DFT results

| compound | symmetry | case | theory | remark | isotropic ⁴⁷Ti hyperfine coupling a [MHz] | axial ⁴⁷Ti hyperfine coupling b (A∥ = a + 2b) [MHz] | quadrupole coupling eQVzz/h of ⁴⁷Ti [MHz] | net spin on the atom (in its Voronoi cell) [electrons] |
|---|---|---|---|---|---|---|---|---|
| rutile TiO2 | P42/mnm | vacancy of O next to a vacancy of Ti, charge -1, spin 1/2, about C1 symmetry, nucleus: Ti with 6 O at 1.75 to 2.14 Å, 1.98 Å from the atom with the most spin | PBEsol on HSE06 geometries | this charge is never the stable one | 2.94 | 0.17 | 26.6 | -0.026 |